Computed values

- Mg₂Te₁₃ (C2, No. 5): r2SCAN+rVV10 ΔEf -0.23 eV atom⁻¹
- O3-NaTiO₂: r2SCAN ΔEf -2.70 eV atom⁻¹
- RbSbTe₄ (P1̄, No. 2): r2SCAN+rVV10 ΔEf -0.37 eV atom⁻¹
- ramsdellite titanium(IV) oxide: B3LYP ΔEf -3.31 eV atom⁻¹ [expt.: TiO2 (phase not stated): formation enthalpy = -939.7 kJ/mol (298.15 K)]
- UNpTi (P6̄m2, No. 187): r2SCAN ΔEf -0.01 eV atom⁻¹
- TiTa₃O₆ (R3̄, No. 148): r2SCAN+U ΔEf -2.84 eV atom⁻¹
- AgNi₂TeO₆ (P1, No. 1): r2SCAN+U ΔEf -1.00 eV atom⁻¹
- TaVP₄ (Cm, No. 8): r2SCAN ΔEf -0.68 eV atom⁻¹
- Ta₃Si₂N₆ (R3̄m, No. 166): r2SCAN+D4 ΔEf -1.23 eV atom⁻¹
- V₁₁ReSi₄ (I4̄2m, No. 121): r2SCAN ΔEf -0.55 eV atom⁻¹
- Tl₆Ge₂O₇ (P3̄, No. 147): r2SCAN ΔEf -1.23 eV atom⁻¹
- ordered InSb₀.₇₅P₀.₂₅ (Pmm2, No. 25): r2SCAN+rVV10 ΔEf -0.21 eV atom⁻¹